Calculations on a metal with a share of the trapped electrons at an O vacancy (charge 0) in a-InGaZnO4 (cooling rate 270 K/ps) with HSE06 ΔSCF on r2SCAN geometries (remark: not checked against measurements; a learned potential made the glass; some sites aren't minima in HSE06; some sites include a lasting rearrangement of the glass) yield a ΔE_B(In 3d) relative to the In average in the defect-free film (mean of 28 sites where the atom is In) of -0.28 eV, a lowest In 3d binding energy shift among 28 In sites with respect to the In average in the defect-free film of -0.88 eV, an In 3d core-level binding energy shift relative to the In average in the defect-free film (maximum over 28 sites where the atom is In) of 0.37 eV, a 1-sigma scatter of the In 3d core-electron binding energy shift (ΔCEBE) across 28 sites where the atom concerned is indium of 0.29 eV, an average In 3d binding energy shift of the 5 In atoms coordinated by 3 O, with respect to the In average in the defect-free film of -0.09 eV and an average In 3d binding energy shift of the 16 In atoms coordinated by 4 O, with respect to the In average in the defect-free film of -0.35 eV.